DFT results

r2SCAN gives substitutional Sn on the Ni site at the Σ3 (111)[1$\bar{1}$0] symmetric tilt grain boundary of CsCl-type NiAl (Ni substitutional site, 1.2 Å off the boundary plane, 1 solute/0.57 nm²) (remark: not checked against measurements) a ΔE$_{seg}$ from a substitutional site in bulk NiAl (negative = attractive) of -1.37 eV.